Computed values

| Compound | Symmetry | System | Theory | Result |
|---|---|---|---|---|
| Ag2GeS3 | Cmc21 | neutral Ag vacancy, Ag-rich | DFT-r2SCAN | defect formation energy 0.8 eV |
| BaPdSe2O6 | C2/c | - | DFT-HSE06 | average volume per atom 18 Å^3/atom |